Simulation summary

clean RuAl(110), C atom (bonded to H and 2 C, and to Ru of the surface; one of 4 alike) of intact adsorbed (benzene)(1,3-cyclohexadiene)ruthenium, coverage 1.00 per nm² by RPBE ΔSCF on r2SCAN+rVV10 geometries (remark: its lab check passed, but had no case like this; partly dissociated, with a bond stretched by over 18%; at best metastable, as a reacted form is lower) → binding energy of the C 1s photoemission line (zero at the Fermi level, calibrated using one measured line) 283.98 eV